Calculated properties

| compound | space group | functional | formation energy [eV/atom] |
|---|---|---|---|
| intermetallic RhRu2Al3 | P-3m1 | LAK | -0.9 |